HSE12s gives TaHf2C2N(11-20) (P3m1) (8.0 Å film) a computed band gap of 0.00 eV.

HSE06 hybrid DFT gives Rh2Ti2Y (I4/mmm) a computed band gap of 0.00 eV.

DD-PBE0 gives HfK2F6 (P-62m) a computed band gap of 12.15 eV.

HSE06 hybrid DFT gives In6HgTe4 (P-1) a computed band gap of 0.00 eV.

r2SCAN meta-GGA predicts that AuPd2Zr2(001) (Cmcm) (7.3 Å film) has a computed band gap of 0.00 eV.

Experiment gives CdAg2GeS4 (orthorhombic) a band gap of 2.32 eV. DFT-LDA gives wurtz-stannite CdAg2GeS4 a computed band gap of 0.56 eV.

r2SCAN meta-GGA predicts that Hg5CdS3Se3 (Cm) has a computed band gap of 0.00 eV.

DFT-LDA predicts that Mo3W2Ta3(010) (Immm) (6.7 Å film) has a computed band gap of 0.00 eV.